Simulation summary

| compound | system | theory | remark | ω_harm [cm-1] |
|---|---|---|---|---|
| amorphous SiO2 with 4.1 OH per nm² | gain peak (mostly the antisymmetric Si-O stretch of O bonded to two Si) in the infrared difference spectrum (after less before, reacting groups only, field normal to the surface, 20 cm-1 line width) of the step O-H* + Si(nPr)(OMe)3 → O-Si(OMe)3* + C3H8, 1.5 nm² cell | r²SCAN+rVV10 | such values missed their lab check in r2SCAN+rVV10; one small patch, and a learned potential made the glass; the product may have lower forms | 1134 |